First-principles data

Ca4PtAg (C2/c), +0.8% biaxial strain in the (001) plane by DFT-PBEsol -> mean atomic volume 29.2 Å³/atom
orthorhombic PdSi₄ (palladium silicide) (Ccce, No. 68) by MACE-MPA-0 (machine-learned potential) (remark: doubtful: it relaxed to a cell whose proportions differ from the given one's by over 8%) -> mean atomic volume 15.5 Å³/atom
rhombohedral carbonyl sulphide (R3m, No. 160), under an applied pressure of 3 GPa by DFT (LDA) -> mean atomic volume 15.2 Å³/atom
orthorhombic InGa₆As₅Bi₂ (Imm2, No. 44), +0.75% (001) biaxial strain by DFT-r2SCAN -> mean atomic volume 26.2 Å³/atom
tetragonal intermetallic WIr₅Al₄ (P4/mmm, No. 123) by PET-OMat-S (machine-learned potential) -> B0 248 GPa
orthorhombic Na₃PuO₄ (sodium plutonium oxide) (Fmmm, No. 69) by DFT-PBEsol (remark: without LO-TO splitting) -> top zone-centre optical mode 598 1/cm
orthorhombic ZrFe₂B₄ (zirconium iron boride) (Immm, No. 71) by DFT-r2SCAN (remark: doubtful: it includes the strain energy of another functional's geometry) -> formation enthalpy -0.42 eV atom⁻¹
Y8Fe (P-62m) by DFT-PBEsol -> crystal density 5.067 g/cm^3, mean NN distance 3.081 angstrom, cell length a 8.926 angstrom, cell length c 3.644 angstrom, mean bond length between the Fe site and its 6 nearest neighbours 2.777 angstrom